Simulation summary

r2SCAN-D4//ωB97X-D3(BJ) predicts that the gas-phase oxidative addition Mo(EtCp)2 + CH4 → MoH(EtCp)2(CH3) (remark: the same calculation in ωB97M-V missed its lab check on activation energies) has a TS enthalpy relative to isolated reactants (triplet surface, T = 298 K) of 153.4 kJ/mol. HSE06 on r2SCAN geometries predicts that O_As at the Ga core of the vacancy-type Frank partial in GaAs (#216) ((111) stacking fault bounded by a 1/3⟨111⟩ partial running along ⟨110⟩, minimum-energy core found, linear defect density 1 per 16.0 Å) (remark: not checked against measurements; includes the potential of a charged line, which depends on the cell) has a Fermi level above the bulk VBM at which the defect at the core changes between charge states +1 and -1 of 0.69 eV. LAK on r2SCAN geometries predicts that a Zn atom (bonded to 4 O; 2.46 Å from the defect) at an O vacancy holding two H (charge +2; as one H on metal and a hydroxyl; the missing O was bonded to 1 Ga and 3 Zn; nearest metals Ga at 1.7 Å, Zn at 2.1 Å, Zn at 2.1 Å, Zn at 2.3 Å and Zn at 3.4 Å) in gallium zinc oxide (amorphous, 1 Ga per 5 Zn) (remark: such values missed their lab check; a learned potential made the glass) has a ⁶⁷Zn quadrupole coupling constant (C_Q) of -23.9 MHz. optB88-vdW//rev-vdW-DF2 predicts that Hf(N(CH3)2)4(NH3)* → Hf(N(CH3)2)4* + NH3* on Hf/N-terminated HfN(100) (remark: this method puts whole depositions too far uphill) has a ΔE of reaction with adsorbates at infinite separation of -0.78 eV. LDA predicts that Sc-doped polar orthorhombic HfO2 (Pca2₁) with Sc on 6.25% of cation sites and charge-compensating vacancies on 1.56% of O sites (Hf30Sc2O63 SQS (one configuration), (001) film strained biaxially by -2%, collective polarization reversal with role reversal of polar and spacer layers) (remark: the same calculation in r2SCAN+rVV10 missed its lab check; real films switch at far lower fields) has a forward intrinsic coercive field (maximum-slope estimate from the switching path) of 14.7 MV/cm and a backward intrinsic coercive field (maximum-slope estimate from the switching path) of 13.6 MV/cm. ωB97M-V/C-PCM//B3LYP-D4 gives F⁻ attack on the germanium model cluster Ge(OH)2F-GeH3 with Ge–Ge bond rupture in aqueous solution (microsolvated by 3 extra waters, 1 mol/L etchant, associative route) (remark: this method missed its lab check) a Gibbs free energy of intermediate 3 (bond cleaved, new group on the central atom) relative to the separated reactants at 25 °C of 87.2 kJ/mol, a fourth transition-state free energy with respect to infinitely separated reactants (2 hydrogen transfers, 25 °C) of 103.4 kJ/mol and a product-complex free energy at 25 °C, referenced to the free reactants of -24.4 kJ/mol. r2SCAN+rVV10 predicts that B-doped rutile TiO2 (3 B on Ti sites and 1 on interstitial sites per 12 f.u.) (most stable ordering identified (P1), optimized at zero stress, undistorted rutile axes labeled so that a ≤ b) (remark: not checked against measurements; the rutile cell is partly reconstructed; the rutile cell can't hold a distortion that may lower it) has an a of 4.570 Å, a b-axis length of 4.721 Å, a c lattice parameter of 2.849 Å, a V_cell/Z of 30.73 Å3 and a largest deviation of α, β or γ from 90° of 0.7 deg. HISS predicts that the complex formed by substitutional Al on the Ga site and interstitial O (Al_Ga–O_i) in ZnGaInO4 (#10) (ordered cations, spin moment of 0 μB in the +2 charge state and 1 μB in the +1 charge state) (remark: from an extrapolated curve; such values missed their lab check) has a reorganisation energy λ for q = +2, starting at the q = +1 equilibrium geometry of 3.07 eV and a reorganisation energy λ for q = +1, starting at the q = +2 equilibrium geometry of 5.03 eV. transition-state theory on r2SCAN+rVV10 predicts that the reaction Si-O + HBr → Si-Br + H-O of one molecule with one Si-O bond in organosilicate glass (SiCOH) with one methyl group to three Si (modelled as Si30C10O55H30) (at one 1.63 Å bond picked as typical, with the attacked Si bonded to 3 O and 1 C, and the leaving O to 2 Si at an angle of 144° to the bond) (remark: not checked against measurements; the glass is a bond-switching model; the attacked bond doesn't fully break; a higher saddle may lie on the way; no tunnelling or back reaction) has a log10 of the pre-exponential factor in s⁻¹ at 900 °C, including the zero-point contribution of 12.0. DD-PBE0 predicts that an O vacancy in amorphous In-Al-Zn oxide (In:Al:Zn = 3:1:2) (Fermi level at the conduction band minimum, against ½O2) (remark: a learned potential made the glass; not checked against measurements) has a σ(E_f) over sites, q = +2 of 0.70 eV. HSE06 predicts that substitutional Ru on the Ti site (Ru_Ti) in rutile (TiO2) (spin-polarized, total moment 1 μB at charge state -1 and 0 μB at charge state -2) (remark: depends on the cell's size) has a transition level ε(1-/2-) measured from the VBM of 2.75 eV and a transition level ε(1-/2-) measured down from the CBM of 0.67 eV. r2SCAN-D4/SMD//B3LYP-D4 with no outer waters and a literature proton hydration energy gives the aqueous half-reaction [VOF(H2O)4]⁺ + e⁻ ⇌ [VF(OH)2(H2O)3] (remark: the same calculation in ωB97M-V/SMD missed its lab check; the method's mean absolute error on like measurements is 0.26 V) a standard half-cell reduction potential versus SHE of -0.23 V. r2SCAN+rVV10//rev-vdW-DF2 predicts that SiCl2I(ads) → SiClI(ads) + Cl(ads) on Ti5Si3(0001) with mixed Si/Ti termination (remark: not checked against measurements; run without spin, with rev-vdW-DF2's change with spin added; the program warned about an electronic state) has a ΔE of reaction with adsorbates at infinite separation of -1.48 eV. HSE06 on r2SCAN geometries gives a Zn atom (neighbours O at 1.90, 1.94 and 2.06 Å; H at 1.60 Å; nearest metal Ga at 2.93 Å; 1.6 Å from the defect) at interstitial H (charge -1; as H on metal; nearest metals Zn at 1.6 Å, Ga at 1.8 Å, In at 2.8 Å, In at 3.1 Å and In at 3.3 Å) in amorphous oxide with a metal composition of In:Ga:Zn = 2:1:2 (remark: such values missed their lab check; a learned potential made the glass; usually not the lowest form at this charge; the sign means little, as η is near 1) a ⁶⁷Zn quadrupole coupling constant (C_Q) of -22.4 MHz and a η (EFG) of 0.93. optB88-vdW//rev-vdW-DF2 gives the reaction Zr(N(CH3)2)2* + H* → Zr(N(CH3)2)* + HN(CH3)2* on Al-terminated D023-ZrAl3(110) (remark: the same calculation in rev-vdW-DF2 missed its lab check; the saddle is only one stage's, and another may be higher; DFT didn't follow the whole path) an E_TS − E_IS, with the reactants adsorbed separately as the initial state of 1.44 eV. r2SCAN gives Se-substituted BAs (F-43m, As-site dopant fraction 3.12%, dopant concentration 1.1×10²¹ cm⁻³) (neutral dopants in a periodic supercell, undoped r2SCAN lattice parameters, without SOC) (remark: not checked against measurements) a number of conduction-band electrons per donor of 1. PBEsol on HSE06 geometries gives the complex formed by a P-on-In antisite defect and a P-on-In antisite defect (P_In–P_In) in zinc-blende InP (#216) (charge +1, spin 1/2, about C1 symmetry, nucleus: In with 4 P at 2.54 to 2.67 Å, 2.55 Å from the atom with the most spin) (remark: this charge is never the stable one; the isotropic part lacks core polarization) an indium-115 isotropic HFC constant of 227 MHz and a ¹¹⁵In dipolar hyperfine coupling T (A∥ = A_iso + 2T) of 9.39 MHz. RPBE//r2SCAN+rVV10 predicts that the reaction O(surface) + F2(g) → 2 F(surface) + 1/2 O2(g) on fluorinated ZnO(10-10) (wurtzite, rearranged, with F) following O → 2 F substitution at 0.7 sites/nm² (surface unit cell of 1.34 nm²) (remark: not checked against measurements) has a mean energy change of the reaction on going from zero to this coverage of -3.44 eV. HSE06 predicts that substitutional Mg on the B site (Mg_B) in h-BN (at the measured lattice, charge +1, spin 1, about C3v symmetry, nucleus: B with 3 N at 1.44 to 1.45 Å, 3.82 Å from the atom with the most spin, mean of 3 alike) has a ¹¹B nuclear quadrupole coupling eQV_zz/h of 3.71 MHz, a quadrupole asymmetry parameter of 0.04, a Voronoi spin population of the atom of -0.002 electrons and a p-orbital spin population in the atom's PAW sphere of -0.001 electrons. vdW-DF2 predicts that SiH2Cl2 on unpassivated TaC(100) (coverage 0.78 per nm², reacted: split into SiH2Cl (on C and Ta) and Cl (on Ta), 1 Si-Cl bond opened) (remark: the same calculation in r2SCAN+rVV10 missed its lab check; other products may be lower) has an energy change on reactive adsorption of the gas-phase molecule (negative if exothermic) of -1.18 eV. HSE06+D3(BJ) + transition-state theory with a kT/h prefactor predicts that a vacant O site near the amorphous SiO2/monolayer MoS2 interface (3.2 Å into the amorphous SiO2 from interface 1, total charge 0, reaction: Si-Si + H2O → Si-OH + H-Si) (remark: one path at one site in one model; an end point may not be fully relaxed; may include a change elsewhere in the stack; not checked against measurements) has a common logarithm of the zero-point-corrected back-reaction rate in s⁻¹ at 125 °C of -18.1 and a common logarithm of the zero-point-corrected back-reaction rate in s⁻¹ at 400 °C of -5.2. r2SCAN+rVV10 predicts that a polar Pca2_1 Hf0.5Zr0.5O2(001) slab between the Ti faces of two TiN(111) electrodes shorted together (8 cation planes thick, ordered alloy, rock-salt TiN strained to fit the film, abrupt single-domain model, polarization counted from cubic fluorite, polarized from bottom to top, with one added O atom between cation planes 4 and 5 from the bottom, one per 79 Å², neutral cell, planes counted from the interface that the polarization points away from) (remark: not checked against measurements; the added atom left the layer that it was put in; the film became distorted at an interface) has a DOS(E_F) of cation plane 7 of 0.057 per eV per cation and a DOS(E_F) of cation plane 8 of 0.33 per eV per cation. r2SCAN gives interstitial Os diffusion in TaN (#189) a Bader charge of Os in the lowest-energy configuration of -1.36 e, a m_Os, lowest-energy state of 0 μ_B, a relaxation volume in the lowest-energy state of 23.2 Å3, a closest Os-N contact in the lowest-energy structure of 2.24 Å and a closest Os-Ta contact in the lowest-energy structure of 2.25 Å. r2SCAN ΔSCF on r2SCAN+rVV10 geometries gives a surface F atom (bonded to Al; accepting an H bond from N; 0.1 Å below the adsorbate-free surface's top heavy atom; F-Al 1.67 Å; one of 3 alike) beside intact adsorbed NH3 on F-covered AlN(0001) (3 F per 4 topmost Al) (coverage 1.00 × 10¹⁴ cm⁻²) (remark: its lab check passed, but had no case like this; the slab has an unscreened polarization field; the slab's own field lowers the top's lines by roughly 0.55 eV against the substrate's; a bond of the surface opens) an E_B(F 1s) (adsorbate-free surface E_vac = 0, calibrated to one experimental line) of 690.62 eV.